DFT results

Formula; Symmetry; System; Functional; Result
Al2Cu; Immm; (110) surface, 11.3 Å film; DFT (PBEsol); density of states within about 0.2 eV of the Fermi level 0.363 states/eV per atom
(100) rutile VO2 surface; P42/mnm; t_film = 9.1 Å; DFT (PBE); "density of states within about 0.2 eV of the Fermi level 0.388 states/eV per atom; spin polarisation near the Fermi level 99.07 %; largest spin moment on one atom 1.335 μB"
(100) beta-tin-type InSb surface; -; t_film = 8.7 Å; DFT (PBEsol); density of states within about 0.2 eV of the Fermi level 0.391 states/eV per atom
(001) InTe-II surface; -; t_film = 12.6 Å; DFT (PBE); density of states within about 0.2 eV of the Fermi level 0.428 states/eV per atom
TiTaSi4; C2/m; (110) surface, 3.4 Å film; WC; density of states within about 0.2 eV of the Fermi level 0.864 states/eV per atom
LaSe; -; (001) film, about 9 Å thick, with Lu for the outermost La; WC; density of states within about 0.2 eV of the Fermi level 0.446 states/eV per atom
(110) TiN surface; -; t_film = 8.9 Å; DFT (PBEsol); density of states within about 0.2 eV of the Fermi level 0.386 states/eV per atom
(0001) TiTa2 surface; P-3m1; t_film = 14.1 Å; vdW-DF2; density of states within about 0.2 eV of the Fermi level 1.654 states/eV per atom
(001) S surface; Cmmm; t_film = 15.5 Å; DFT (PBE); density of states within about 0.2 eV of the Fermi level 0.526 states/eV per atom
(11-20) YGa2 surface; P6/mmm; t_film = 6.3 Å; DFT (PBE); density of states within about 0.2 eV of the Fermi level 0.823 states/eV per atom
(001) CuS surface; Cmcm; t_film = 5.3 Å; DFT (PBE); density of states within about 0.2 eV of the Fermi level 0.971 states/eV per atom
(110) TiVSi4 surface; F222; t_film = 8.1 Å; WC; density of states within about 0.2 eV of the Fermi level 0.634 states/eV per atom